Calculated properties

hydroxylated (101) face of α-cristobalite SiO2 with 4.9 OH nm⁻² present as single silanols, band of the Hf-O stretch of OH bonded to Hf (one mode per cell) at the reacting site before the step Hf-O-H* + Hf(NMe2)4 → Hf-O-Hf(NMe2)3* + HNMe2 (earlier: HfCl4 binds at O-H and loses Cl as HCl, then H2O replaces the grafted group's Cl with OH, releasing HCl (three times)), 1.6 nm² cell by r2SCAN+rVV10 → mean length of the stretching bonds 1.917 Å, Cartesian force constant between the bond's two atoms (along the bond) 25.1 eV/Å²